DFT results

At the PBE level, PdZrF6 (space group R-3) shows an E_form of -2.73 eV per atom. At the r2SCAN+rVV10 level, GdLuMn2I (space group P63mc) shows an E_form of -0.43 eV per atom.